First-principles data

diamond cubic Si (Fd-3m), interstitial Cl, charge 0, spin 1/2, about C2 symmetry, nucleus: Si with 4 Si at 2.35 to 2.36 Å, 3.25 Å from the atom with the most spin, mean of 2 alike; DD-PBE0 on HSE06 geometries (remark: the cell is far too small for this state; sensitive to the k-mesh); atomic spin population (Voronoi partitioning): 0.011 electrons
4H-SiC (No. 186), point defect $\mathrm{Au_{i}}$, 4H polytype, charge +2, spin 1/2, about Cs symmetry, nucleus: Au with 4 C at 2.04 to 2.38 Å and 1 Si at 2.31 Å, part of the defect, 2.1 Å from the atom with the most spin; HSE06 hybrid DFT; atomic spin population (Voronoi partitioning): 0.167 electrons; local p-channel spin population (PAW-sphere projection): 0.086 electrons; N$_{d}$↑ − N$_{d}$↓ in the atom's PAW sphere: 0.074 electrons
monoclinic InGaZnO$_{4}$ (No. 10), vanadium substituting for Ga, Ga and Zn ordered in rows, charge 0, spin 1, about Cs symmetry, nucleus: V with 5 O at 1.89 to 2.14 Å, part of the defect and with the most spin; r2SCAN on HSE06 geometries; atomic spin population (Voronoi partitioning): 1.830 electrons
β-Si$_{3}$N$_{4}$ (No. 176), ($\mathrm{C_{N}}$ + $\mathrm{Si_{N}}$) complex, charge +1, spin 1/2, on the N site with 3 Si at a mean 1.73 Å and the N site with 3 Si at a mean 1.73 Å, about C1 symmetry, nucleus: Si with 3 N at 1.71 to 1.72 Å and 1 Si at 2.21 Å, 2.21 Å from the atom with the most spin; r2SCAN on HSE06 geometries (remark: this charge is never the stable one); atomic spin population (Voronoi partitioning): 0.028 electrons